DFT results

BiSbI6, sheet | hybrid DFT (HSE06) | theoretical band gap 2.9 eV
germanium, (111) slab, 13.3 Å layer with hydrogen surface passivation | SevenNet-l3i5 (machine-learned potential) | surface energy relative to the bulk and H2 molecules 0.347 J/m²
NbBiCl (space group P3m1), 2D sheet, 1-layer | rev-vdW-DF2 | formation energy -0.4 eV per atom
AuCu3-type ScPd3, neutral Sc-site vacancy, supercell size: 32 atoms | DFT-PBE (remark: doubtful) | density of states within about 0.4 eV of the Fermi level 0.719 states/eV per atom
CdZnSSe (space group P3m1), (11-20) slab, 8.1 Å thick | LAK (remark: doubtful: it includes the strain energy of another functional's geometry) | surface energy 0.4 J/m²
Si5GeN8 (space group Pm) | MACE-MPA-0 (machine-learned potential) | volume 11 Å³ per atom
Hf4ZrC5 (space group C2/m), (100) slab, 9.4 Å thick | DFT (r2SCAN) | density of states within about 0.2 eV of the Fermi level 0.497 states/eV per atom
tungsten telluride, 2D sheet | DFT-PBE | lattice constant a 3.567 Å | height between the outermost atoms 3.638 Å